* monoclinic K4V(CN)6 (P21/c): DFT (r2SCAN) hole mass (at 2° from c) 47 m_e
* monoclinic Ag5Mn2Cl12 (C2/m): r2SCAN+U states at the Fermi level per eV per atom of its element (Ag 4d) 0.50, states at the Fermi level per eV per atom of its element (Mn 3d) 0.31, states at the Fermi level per eV per atom of its element (Cl 3p) 0.40
* orthorhombic Cs3KCl4 (Cmmm): r2SCAN+rVV10 hole mass (along a) 1.9 m_e, hole mass (along c) 2.0 m_e, hole mass (along b) 3.3 m_e
* rhombohedral Sc3AlO6 (R-3): DFT (r2SCAN) bulk modulus 194 GPa
* monoclinic Y6PtP2Se3 (C2/m): DFT (r2SCAN) states at the Fermi level per eV per atom of its element (Y 4d) 0.71, states at the Fermi level per eV per atom of its element (Pt 5d) 0.10, states at the Fermi level per eV per atom of its element (P 3p) 0.072, states at the Fermi level per eV per atom of its element (Se 4p) 0.084
* Tb3CuSiS7 (P63): DFT (r2SCAN) distance to the next valence band 0.00 eV
* trigonal TlAgTiF6 (P3): DFT (r2SCAN) distance to the next valence band 0.00 eV
* monoclinic Ba3Zn2Ga4 (C2/m): DFT (r2SCAN) elastic constant (C46) -6.1 GPa
* monoclinic K2LiPaS4 (P2/m): r2SCAN+rVV10 field gradient Vzz (Li) 0.027 ×10²¹ V/m², field gradient's asymmetry (Li) 0.90, quadrupole coupling size (Li) 0.026 MHz, highest NQR line (Li) 0.015 MHz, field gradient Vzz (Pa) 27.1 ×10²¹ V/m², field gradient's asymmetry (Pa) 0.81
* orthorhombic Mg3RhZn (Pmmn): DFT (r2SCAN) electrons per atom (filled shells, Rh 4d) 9.0, band centre from the Fermi level (filled shells, Rh 4d) -2.26 eV, electrons per atom (filled shells, Zn 3d) 10, band centre from the Fermi level (filled shells, Zn 3d) -7.49 eV
* triclinic Ag2Mn3(P2O7)2 (P-1): hybrid DFT (HSE06) sizes of the largest moments within atomic spheres (Mn) 4.29 μB
* monoclinic Li4AlNbO6 (C2): hybrid DFT (HSE06) calculated band gap 5.4 eV